Crystal; Case; Theory; Remark; Nuclear quadrupole coupling constant C_Q of ¹⁷O [MHz]
a-InGaZnO4 at a low density of 5.53 g/cm³; O atom (bonded to 1 In and 2 Ga at 1.88 to 2.24 Å), defect-free, melt-quenched sample 8; LAK on r2SCAN geometries; "such values missed their lab check; a learned potential made the glass"; 2.99
amorphous Ga2O3 (a-Ga2O3); O atom (bonded to 3 Ga at 1.91 to 2.01 Å), defect-free, melt-quenched sample 3; LAK on r2SCAN geometries; "such values missed their lab check; a learned potential made the glass"; 4.77
a-In–Ga–Zn–O with cation ratio In:Ga:Zn = 2:1:1; "O atom (bonded to 1 In, 2 Ga and 1 Zn; 2.55 Å from the defect) at an O vacancy holding two H (charge +2; as one H on metal and a hydroxyl; the missing O was bonded to 2 Ga and 1 Zn; nearest metals Ga at 1.8 Å, Ga at 1.9 Å, Zn at 2.1 Å, Ga at 2.5 Å and Ga at 3.7 Å)"; LAK on r2SCAN geometries; "such values missed their lab check; a learned potential made the glass; the sign means little, as η is near 1"; 3.59
a-In–Ga–Zn–O with cation ratio In:Ga:Zn = 1:3:2; "O atom (bonded to 1 In, 1 Ga and 1 Zn; 2.92 Å from the defect) at an O vacancy holding two H (charge +2; as one H on metal and a hydroxyl; the missing O was bonded to 2 In, 1 Ga and 1 Zn; nearest metals Ga at 1.7 Å, In at 2.2 Å, Zn at 2.6 Å, In at 2.7 Å and Ga at 3.7 Å)"; LAK on r2SCAN geometries; "such values missed their lab check; a learned potential made the glass"; 4.49